Computed values

- amorphous mixed oxide of indium, gallium and zinc in the atomic proportions 2:2:1, O atom (bonded to 3 In and 1 Ga; 3.89 Å from the defect) at interstitial H (charge +1; as a hydroxyl; nearest metals Ga at 2.3 Å, Ga at 2.3 Å, Zn at 2.4 Å, Zn at 2.5 Å and In at 2.6 Å): DFT (r2SCAN) (remark: not checked against measurements; a learned potential made the glass; includes a lasting rearrangement of the glass; without the cell's charged background, about 0.2 eV higher per unit of positive charge; with the core hole its sign may differ) initial-state O 1s binding-energy shift (relative to its element's mean in the defect-free film) 0.18 eV, initial-state O 1s binding-energy shift (relative to the same atom without the defect) 0.10 eV
- low-density amorphous InGaZnO4 (5.53 g/cm³), O atom (bonded to 1 In, 1 Ga and 1 Zn; to 2 In, 1 Ga and 1 Zn without the defect; 3.93 Å from the defect) at interstitial H (charge +1; as a hydroxyl; nearest metals Zn at 2.4 Å, Zn at 2.5 Å, Zn at 2.7 Å, In at 3.1 Å and Ga at 3.4 Å): DFT (r2SCAN) (remark: not checked against measurements; a learned potential made the glass; includes a lasting rearrangement of the glass; without the cell's charged background, about 0.2 eV higher per unit of positive charge; with the core hole its sign may differ) initial-state O 1s binding-energy shift (relative to its element's mean in the defect-free film) 0.00 eV, initial-state O 1s binding-energy shift (relative to the same atom without the defect) 0.11 eV
- amorphous In-Ga-Zn oxide (In:Ga:Zn = 1:1:2), O atom (bonded to 1 In and 3 Zn; 3.41 Å from the defect) at an O vacancy holding two H (charge +2; as one H on metal and a hydroxyl; the missing O was bonded to 1 In, 1 Ga and 2 Zn; nearest metals In at 2.0 Å, Zn at 2.2 Å, Zn at 2.4 Å, Ga at 2.6 Å and Zn at 3.5 Å): DFT (r2SCAN) (remark: not checked against measurements; a learned potential made the glass; includes a lasting rearrangement of the glass; without the cell's charged background, about 0.2 eV higher per unit of positive charge; with the core hole its sign may differ) initial-state O 1s binding-energy shift (relative to its element's mean in the defect-free film) 0.17 eV, initial-state O 1s binding-energy shift (relative to the same atom without the defect) 0.02 eV
- amorphous mixed oxide of indium, gallium and zinc in the atomic proportions 4:1:1, O atom (bonded to 2 In, 1 Ga and 1 Zn; 2.79 Å from the defect) at an O vacancy holding one H (charge -1; as H on metal; the missing O was bonded to 4 In; nearest metals Ga at 1.7 Å, In at 1.7 Å, In at 1.8 Å, In at 3.2 Å and Zn at 3.6 Å): DFT (r2SCAN) (remark: not checked against measurements; a learned potential made the glass; it may ionize in a larger cell; metals trap two of the electrons, and in HSE06 such forms are almost never as stable as charge +1; without the cell's charged background, about 0.2 eV higher per unit of positive charge; with the core hole its sign may differ) initial-state O 1s binding-energy shift (relative to its element's mean in the defect-free film) 0.05 eV, initial-state O 1s binding-energy shift (relative to the same atom without the defect) -0.08 eV
- amorphous In-Zn-O with In:Zn = 1:2, O atom (bonded to 1 In and 3 Zn; 3.92 Å from the defect) at interstitial H (charge +1; as a hydroxyl; nearest metals Zn at 2.5 Å, Zn at 2.5 Å, In at 2.7 Å, In at 2.9 Å and Zn at 3.1 Å): DFT (r2SCAN) (remark: not checked against measurements; a learned potential made the glass; includes a lasting rearrangement of the glass; without the cell's charged background, about 0.2 eV higher per unit of positive charge; with the core hole its sign may differ) initial-state O 1s binding-energy shift (relative to its element's mean in the defect-free film) 0.20 eV, initial-state O 1s binding-energy shift (relative to the same atom without the defect) 0.13 eV
- amorphous In-Ga-Zn oxide (In:Ga:Zn = 2:1:2), O atom (neighbours Ga at 1.94 Å (which has 3 O), In at 2.21 Å (6 O), In at 2.29 Å (6 O), In at 2.30 Å (6 O); 2.97 Å from the defect) at an O vacancy holding one H (charge +1; as H on metal; the missing O was bonded to 1 In and 2 Ga; nearest metals Ga at 2.1 Å, Ga at 2.4 Å, In at 2.7 Å, Zn at 3.2 Å and Zn at 3.2 Å): DFT (r2SCAN) (remark: not checked against measurements; a learned potential made the glass; without the cell's charged background, about 0.2 eV higher per unit of positive charge; with the core hole its sign may differ) initial-state O 1s binding-energy shift (relative to its element's mean in the defect-free film) 0.41 eV, initial-state O 1s binding-energy shift (relative to the same atom without the defect) 1.04 eV
- amorphous In-Ga oxide (In:Ga = 3:1), O atom (bonded to 3 In and 1 Ga; 3.70 Å from the defect) at interstitial H (charge -1; as H on metal; nearest metals In at 1.8 Å, In at 1.9 Å, Ga at 2.8 Å, Ga at 3.2 Å and In at 3.5 Å): DFT (r2SCAN) (remark: not checked against measurements; a learned potential made the glass; usually not the lowest form at this charge; without the cell's charged background, about 0.2 eV higher per unit of positive charge; with the core hole its sign may differ) initial-state O 1s binding-energy shift (relative to its element's mean in the defect-free film) 0.12 eV, initial-state O 1s binding-energy shift (relative to the same atom without the defect) -0.11 eV
- amorphous In-Zn-O with In:Zn = 2:1, O atom (bonded to 4 In; 3.54 Å from the defect) at an O vacancy (charge 0; the missing O was bonded to 3 In; nearest metals In at 1.6 Å, In at 2.0 Å, In at 2.3 Å, In at 3.6 Å and In at 3.6 Å): DFT (r2SCAN) (remark: not checked against measurements; a learned potential made the glass; it may ionize in a larger cell; with the core hole its sign may differ) initial-state O 1s binding-energy shift (relative to its element's mean in the defect-free film) 0.06 eV, initial-state O 1s binding-energy shift (relative to the same atom without the defect) -0.06 eV
- amorphous In-Zn-O with In:Zn = 1:3, O atom (bonded to 3 Zn; to 4 Zn without the defect; 1.59 Å from the defect) at interstitial H (charge +1; as a hydroxyl; nearest metals Zn at 2.3 Å, In at 2.5 Å, Zn at 2.7 Å, Zn at 2.7 Å and Zn at 2.8 Å): DFT (r2SCAN) (remark: not checked against measurements; a learned potential made the glass; includes a lasting rearrangement of the glass; without the cell's charged background, about 0.2 eV higher per unit of positive charge; with the core hole its sign may differ) initial-state O 1s binding-energy shift (relative to its element's mean in the defect-free film) -0.31 eV, initial-state O 1s binding-energy shift (relative to the same atom without the defect) -0.42 eV
- amorphous In2O3, O atom (bonded to 4 In; 2.64 Å from the defect) at interstitial H (charge -1; as a hydroxyl; nearest metals In at 2.5 Å, In at 2.5 Å, In at 2.6 Å, In at 2.8 Å and In at 2.8 Å): DFT (r2SCAN) (remark: not checked against measurements; a learned potential made the glass; it may ionize in a larger cell; metals trap two of the electrons, and in HSE06 such forms are almost never as stable as charge +1; includes a lasting rearrangement of the glass; without the cell's charged background, about 0.2 eV higher per unit of positive charge; with the core hole its sign may differ) initial-state O 1s binding-energy shift (relative to its element's mean in the defect-free film) 0.49 eV, initial-state O 1s binding-energy shift (relative to the same atom without the defect) -0.11 eV
- amorphous mixed oxide of indium, gallium and zinc in the atomic proportions 5:1:3, O atom (bonded to 2 In and 1 Ga; to 2 In, 1 Ga and 1 Zn without the defect; 2.41 Å from the defect) at interstitial H (charge -1; as H on metal; nearest metals In at 1.8 Å, Zn at 1.9 Å, In at 2.3 Å, Ga at 2.5 Å and Zn at 3.4 Å): DFT (r2SCAN) (remark: not checked against measurements; a learned potential made the glass; usually not the lowest form at this charge; without the cell's charged background, about 0.2 eV higher per unit of positive charge; with the core hole its sign may differ) initial-state O 1s binding-energy shift (relative to its element's mean in the defect-free film) -0.14 eV, initial-state O 1s binding-energy shift (relative to the same atom without the defect) -0.32 eV
- amorphous Ga2O3, O atom (bonded to 3 Ga; 3.75 Å from the defect) at interstitial H (charge -1; as H on metal; nearest metals Ga at 1.6 Å, Ga at 2.1 Å, Ga at 2.8 Å, Ga at 2.8 Å and Ga at 3.5 Å): DFT (r2SCAN) (remark: not checked against measurements; a learned potential made the glass; usually not the lowest form at this charge; without the cell's charged background, about 0.2 eV higher per unit of positive charge; with the core hole its sign may differ) initial-state O 1s binding-energy shift (relative to its element's mean in the defect-free film) -0.55 eV, initial-state O 1s binding-energy shift (relative to the same atom without the defect) 0.04 eV
- amorphous In-Ga-Zn oxide (In:Ga:Zn = 2:1:1), O atom (bonded to 2 In and 1 Ga; to 2 In, 1 Ga and 1 Zn without the defect; 3.08 Å from the defect) at interstitial H (charge -1; as a hydroxyl; nearest metals Ga at 2.4 Å, In at 2.7 Å, In at 2.9 Å, Zn at 2.9 Å and In at 3.1 Å): DFT (r2SCAN) (remark: not checked against measurements; a learned potential made the glass; the structure isn't a minimum in HSE06; it may ionize in a larger cell; metals trap two of the electrons, and in HSE06 such forms are almost never as stable as charge +1; includes a lasting rearrangement of the glass; without the cell's charged background, about 0.2 eV higher per unit of positive charge; with the core hole its sign may differ) initial-state O 1s binding-energy shift (relative to its element's mean in the defect-free film) -0.45 eV, initial-state O 1s binding-energy shift (relative to the same atom without the defect) -0.66 eV
- amorphous mixed oxide of indium, gallium and zinc in the atomic proportions 1:3:6, O atom (bonded to 1 In and 3 Zn; 3.31 Å from the defect) at an O vacancy holding one H (charge -1; as H on metal; the missing O was bonded to 2 In, 1 Ga and 1 Zn; nearest metals In at 2.0 Å, Zn at 2.0 Å, Ga at 2.5 Å, In at 2.6 Å and Zn at 3.1 Å): DFT (r2SCAN) (remark: not checked against measurements; a learned potential made the glass; the structure isn't a minimum in HSE06; metals trap two of the electrons, and in HSE06 such forms are almost never as stable as charge +1; includes a lasting rearrangement of the glass; without the cell's charged background, about 0.2 eV higher per unit of positive charge; with the core hole its sign may differ) initial-state O 1s binding-energy shift (relative to its element's mean in the defect-free film) -0.08 eV, initial-state O 1s binding-energy shift (relative to the same atom without the defect) 0.10 eV
- amorphous mixed oxide of indium, gallium and zinc in the atomic proportions 4:2:3, O atom (bonded to 2 In and 2 Ga; to 2 In, 2 Ga and 1 Zn without the defect; 3.65 Å from the defect) at interstitial H (charge +1; as a hydroxyl; nearest metals Zn at 2.4 Å, Zn at 2.5 Å, Ga at 2.6 Å, In at 2.7 Å and In at 2.8 Å): DFT (r2SCAN) (remark: not checked against measurements; a learned potential made the glass; without the cell's charged background, about 0.2 eV higher per unit of positive charge; with the core hole its sign may differ) initial-state O 1s binding-energy shift (relative to its element's mean in the defect-free film) -0.17 eV, initial-state O 1s binding-energy shift (relative to the same atom without the defect) 0.04 eV
- amorphous mixed oxide of indium, gallium and zinc in the atomic proportions 2:1:3, O atom (neighbours In at 2.00 Å (which has 6 O), In at 2.10 Å (6 O), In at 2.10 Å (5 O); 3.4 Å from the defect) at an O vacancy (charge 0; the missing O was bonded to 2 In and 2 Zn; nearest metals Zn at 1.6 Å, In at 1.7 Å, In at 2.4 Å, Zn at 2.4 Å and Zn at 3.7 Å): DFT (r2SCAN) (remark: not checked against measurements; a learned potential made the glass; with the core hole its sign may differ) initial-state O 1s binding-energy shift (relative to its element's mean in the defect-free film) -0.57 eV, initial-state O 1s binding-energy shift (relative to the same atom without the defect) -0.63 eV
- amorphous Ga-Zn-O with Ga:Zn = 1:2, O atom (bonded to 1 Ga and 2 Zn; 3.14 Å from the defect) at interstitial H (charge +1; as a hydroxyl; nearest metals Ga at 2.4 Å, Zn at 2.5 Å, Zn at 2.5 Å, Zn at 2.6 Å and Zn at 2.8 Å): DFT (r2SCAN) (remark: not checked against measurements; a learned potential made the glass; includes a lasting rearrangement of the glass; without the cell's charged background, about 0.2 eV higher per unit of positive charge; with the core hole its sign may differ) initial-state O 1s binding-energy shift (relative to its element's mean in the defect-free film) 0.05 eV, initial-state O 1s binding-energy shift (relative to the same atom without the defect) 0.12 eV
- amorphous Ga-Zn-O with Ga:Zn = 1:1, O atom (bonded to 1 Ga and 2 Zn; 2.89 Å from the defect) at interstitial H (charge -1; as H on metal; nearest metals Ga at 1.6 Å, Zn at 2.4 Å, Ga at 3.0 Å, Ga at 3.2 Å and Zn at 3.3 Å): DFT (r2SCAN) (remark: not checked against measurements; a learned potential made the glass; usually not the lowest form at this charge; without the cell's charged background, about 0.2 eV higher per unit of positive charge; with the core hole its sign may differ) initial-state O 1s binding-energy shift (relative to its element's mean in the defect-free film) -0.32 eV, initial-state O 1s binding-energy shift (relative to the same atom without the defect) 0.10 eV
- amorphous mixed oxide of indium, gallium and zinc in the atomic proportions 3:2:1, O atom (bonded to 3 In and 1 Ga; 2.57 Å from the defect) at an O vacancy holding one H (charge +1; as H on metal; the missing O was bonded to 2 In and 2 Ga; nearest metals In at 2.0 Å, Ga at 2.3 Å, In at 2.3 Å, Ga at 2.4 Å and In at 2.9 Å): DFT (r2SCAN) (remark: not checked against measurements; a learned potential made the glass; without the cell's charged background, about 0.2 eV higher per unit of positive charge; with the core hole its sign may differ) initial-state O 1s binding-energy shift (relative to its element's mean in the defect-free film) 0.75 eV, initial-state O 1s binding-energy shift (relative to the same atom without the defect) 0.09 eV
- amorphous In-Ga-O with In:Ga = 2:1, O atom (of a hydroxyl; neighbours Ga at 1.98 Å (which has 3 O), In at 2.28 Å (5 O), In at 2.30 Å (6 O); H at 1.009 Å; 1.01 Å from the defect) at interstitial H (charge -1; as a hydroxyl; nearest metals Ga at 2.4 Å, In at 2.7 Å, In at 2.8 Å, In at 2.8 Å and In at 3.2 Å): DFT (r2SCAN) (remark: not checked against measurements; a learned potential made the glass; it may ionize in a larger cell; metals trap two of the electrons, and in HSE06 such forms are almost never as stable as charge +1; without the cell's charged background, about 0.2 eV higher per unit of positive charge; with the core hole its sign may differ) initial-state O 1s binding-energy shift (relative to its element's mean in the defect-free film) 0.91 eV, initial-state O 1s binding-energy shift (relative to the same atom without the defect) 1.26 eV
- amorphous mixed oxide of indium, gallium and zinc in the atomic proportions 1:2:1, O atom (bonded to 2 In and 2 Zn; 3.65 Å from the defect) at an O vacancy (charge +2; the missing O was bonded to 1 In, 1 Ga and 1 Zn; nearest metals Zn at 2.1 Å, Ga at 2.7 Å, In at 2.9 Å, Zn at 3.4 Å and Ga at 3.5 Å): DFT (r2SCAN) (remark: not checked against measurements; a learned potential made the glass; includes a lasting rearrangement of the glass; without the cell's charged background, about 0.2 eV higher per unit of positive charge; with the core hole its sign may differ) initial-state O 1s binding-energy shift (relative to its element's mean in the defect-free film) 0.06 eV, initial-state O 1s binding-energy shift (relative to the same atom without the defect) 0.00 eV
- amorphous mixed oxide of indium, gallium and zinc in the atomic proportions 3:1:2, O atom (neighbours In at 2.08 Å (which has 4 O), In at 2.17 Å (5 O), In at 2.33 Å (6 O), In at 2.35 Å (5 O); 2.71 Å from the defect) at an O vacancy holding one H (charge +1; as H on metal; the missing O was bonded to 3 In and 1 Ga; nearest metals In at 2.0 Å, In at 2.2 Å, In at 2.3 Å, Ga at 2.8 Å and Zn at 3.2 Å): DFT (r2SCAN) (remark: not checked against measurements; a learned potential made the glass; without the cell's charged background, about 0.2 eV higher per unit of positive charge; with the core hole its sign may differ) initial-state O 1s binding-energy shift (relative to its element's mean in the defect-free film) 0.16 eV, initial-state O 1s binding-energy shift (relative to the same atom without the defect) 0.23 eV
- amorphous Ga-Zn-O with Ga:Zn = 1:5, O atom (bonded to 4 Zn; 3.65 Å from the defect) at interstitial H (charge -1; as a hydroxyl; nearest metals Zn at 2.4 Å, Zn at 2.4 Å, Zn at 2.6 Å, Zn at 2.6 Å and Zn at 2.7 Å): DFT (r2SCAN) (remark: not checked against measurements; a learned potential made the glass; metals trap two of the electrons, and in HSE06 such forms are almost never as stable as charge +1; includes a lasting rearrangement of the glass; without the cell's charged background, about 0.2 eV higher per unit of positive charge; with the core hole its sign may differ) initial-state O 1s binding-energy shift (relative to its element's mean in the defect-free film) 0.59 eV, initial-state O 1s binding-energy shift (relative to the same atom without the defect) -0.04 eV
- amorphous mixed oxide of indium, gallium and zinc in the atomic proportions 1:1:4, O atom (bonded to 3 In and 1 Zn; 3.79 Å from the defect) at interstitial H (charge +1; as a hydroxyl; nearest metals Zn at 2.3 Å, Zn at 2.5 Å, Zn at 2.5 Å, In at 2.6 Å and Ga at 2.7 Å): DFT (r2SCAN) (remark: not checked against measurements; a learned potential made the glass; without the cell's charged background, about 0.2 eV higher per unit of positive charge; with the core hole its sign may differ) initial-state O 1s binding-energy shift (relative to its element's mean in the defect-free film) 0.13 eV, initial-state O 1s binding-energy shift (relative to the same atom without the defect) 0.07 eV